{"formula": "gas-phase dissociative electron attachment e⁻ + Pt(CO)2(CNMe) → Pt(CO)2 + CNMe⁻ (as loosely held pieces)", "case": "CNMe: methyl isocyanide", "xc": "ωB97M-V//ωB97X-D3(BJ)", "remark": "not checked against measurements", "Eth (thermochemical, 0 K) [eV]": 1.37}
{"formula": "gas-phase oxidative addition IrCp(CO) + H2O → IrHCp(OH)(CO)", "xc": "r2SCAN-D4//ωB97X-D3(BJ)", "remark": "the same calculation in ωB97M-V missed its lab check on transition metals' reaction enthalpies; strong spin-orbit coupling is left out", "298 K reaction enthalpy [kJ mol⁻¹]": -129.5}
{"formula": "2×1 dimer-reconstructed (100) face of Si0.5Ge0.5, with one H bonded to each dimer atom, once it has adsorbed 19.6 × 10¹⁴ O cm⁻²", "case": "reaction H2O(g) → O(surface) + H2(g), periodic surface cell, 1.23 nm² in area", "xc": "RPBE//r2SCAN+rVV10", "remark": "r2SCAN+rVV10 missed its lab check on metals; a rebuilt layer, which a real surface needn't reach; one random arrangement of the alloy", "average reaction energy from zero to this coverage [eV]": -0.80}
{"formula": "clean Mo(110) surface", "case": "TiCl4 adsorbed, 1.12 nm² periodic slab, gas held at 10 Pa", "xc": "transition-state theory on r2SCAN+rVV10", "remark": "the adsorbed molecule has a nearly broken bond", "lg θeq for molecular adsorption at 250 °C, with no reactions considered": 0.0}
{"formula": "the gas-phase dissociative electron attachment e⁻ + triaz → (CH3)2CHNNNC(CH3)2⁻ + H", "case": "parent molecule: the neutral radical of the 1,3-diisopropyltriazenido ligand", "xc": "ωB97M-V//ωB97X-D3(BJ)", "remark": "not checked against measurements", "Eth (thermochemical, 0 K) [eV]": 1.36}
{"formula": "O interstitial in amorphous In-Ga-O (In:Ga = 1:1)", "case": "site relaxing to a peroxide at q = 0, d(O–Ga) = 2.00 Å and d(O–In) = 2.16 Å on the first O, d(O–In) = 2.22, 2.34, 2.53 Å on the second, EF = E_CBM, μ_O = ½E(O2)", "xc": "DFT-HSE06", "remark": "a learned potential made the glass; not checked against measurements, and a related check on crystals missed; a single hole may be bound too weakly; one site in one model", "ΔEf (charge -1) [eV]": 0.60}
{"formula": "the gas-phase dissociative ionization e⁻ + Sb(vinyl) → Sb⁺ + C2H3 + 2 e⁻", "xc": "PBE0-D3(BJ)//ωB97X-D3(BJ)", "remark": "not checked against measurements; an atom's spin-orbit lowering may be too small", "Eth (thermochemical, 0 K) [eV]": 11.25}
{"formula": "amorphous Al2O3 surface at a coverage of 7.2 OH per nm²", "case": "Si atom (bonded to 2 H and 2 Cl, and to O of the surface) of intact adsorbed SiH2Cl2, coverage 0.90 × 10¹⁴ cm⁻²", "xc": "r2SCAN ΔSCF on r2SCAN+rVV10 geometries", "remark": "not checked against measurements; one small patch, and a learned potential made the glass; the surface is metastable, as it has a lower form; a bond of the surface opens", "binding-energy shift ΔEB of the Si 2p3/2 level from that of Si bound to 2 H and 2 Cl in gaseous SiH2Cl2 [eV]": -1.47, "initial-state effect on the Si 2p3/2 XPS shift from Si bound to 2 H and 2 Cl in the free SiH2Cl2 molecule [eV]": -0.37, "screening part of the silicon 2p3/2 core-level shift measured from Si with 2 H and 2 Cl bonded neighbours in SiH2Cl2 vapour [eV]": -1.10}
{"formula": "the gas-phase dissociation ZrCl(OH)2 → ZrCl(OH) + OH", "xc": "PBE0-D3(BJ)//ωB97X-D3(BJ)", "remark": "not checked against measurements; a ground state's spin is unsure", "BDE at 0 K [eV]": 5.54}
{"formula": "HfO2:Ba (Pca2₁, 3.12% cation-site substitution, 1.56% of O sites vacant for charge balance)", "case": "(111) thin film under +1% epitaxial strain, equal biaxial, one Hf31BaO63 SQS supercell, single-domain, Cartesian 1 along the longest lattice vector of the polar cell, 3 along +P with fluorite as the zero of polarization", "xc": "DFT (LDA)", "remark": "not checked against measurements", "piezoelectric coefficient e33 [C/m2]": -1.39, "piezoelectric coefficient e31 [C/m2]": -1.47, "piezoelectric coefficient e32 [C/m2]": -1.51, "piezoelectric coefficient e15 [C/m2]": -0.23, "piezoelectric coefficient e24 [C/m2]": 0.61}
{"formula": "zincite (zinc(II) oxide)", "case": "substitutional carbon on the oxygen site (C_O), charge +1, spin 3/2, about C3v symmetry, nucleus: Zn with 4 O at 1.97 Å, 3.24 Å from the atom with the most spin", "xc": "DFT-HSE06", "remark": "this charge is never the stable one", "eQV_zz/h (⁶⁷Zn) [MHz]": -0.68, "net spin within the atom's Voronoi cell [electrons]": -0.001, "s contribution to the site's PAW-sphere spin magnetisation [electrons]": -0.002, "integrated p spin density inside the atomic PAW sphere [electrons]": -0.002, "Nd↑ − Nd↓ in the atom's PAW sphere [electrons]": 0.001}
{"formula": "3C-SiC (F-43m) with In on 1.56% of the C sites (7.6×10²⁰ cm⁻³)", "case": "periodic array of neutral dopants, at the undoped r2SCAN lattice, no spin-orbit coupling", "xc": "LAK on r2SCAN geometries", "remark": "not checked against measurements", "band velocity relative to the undoped band's (corrected for the array's band folding, valence band, at the level that one hole per dopant would reach)": 0.86, "spectral weight retained by the unfolded valence band at the level one hole per dopant would reach [%]": 82, "share of the band on In (valence band, at the level that one hole per dopant would reach) [%]": 0.6, "share of the band on the replaced atom before doping (valence band, at the level that one hole per dopant would reach) [%]": 1.1}